Simulation summary

compound; case; method; remark; result
elementary step Ti(CH3)2* → Ti(CH3)* + CH3* over the Si termination of C49-TiSi2(021) indexed with a < c < b; -; harmonic transition-state theory on r2SCAN+rVV10//rev-vdW-DF2; the same calculation in rev-vdW-DF2 missed its lab check on barriers; log10(k_rev/s⁻¹) at 300 °C, per site at unit coverages 6.6
reaction SiF3(Si(GeH3)2(SiH3)) + H2O2 → SiF3(OSi(GeH3)2(SiH3)) + H2O in water; solutes in molecular (undissociated) form, 1 M in pure water, implicit solvation only; DLPNO-CCSD(T)/CBS//B3LYP-D4 plus ωB97M-V/SMD solvation; checked against only a few measurements; Gibbs free energy change for the reaction at 25 °C -513.4 kJ mol⁻¹